DFT results

optB88-vdW//r2SCAN+rVV10 gives the reaction RuO4 → RuO4* (between the inhibitors) at a full inhibitor layer of 1,2,4-triazole (bound by triazole → C2H2N3* + ½ H2; 5.4 per nm²) on bare Cu(111) (1.48 nm² cell) (remark: not checked against measurements; a structure isn't fully relaxed; the inhibitors move aside, over an unknown barrier) a reaction energy (from the separated reactants to the adsorbed products) of -1.35 eV.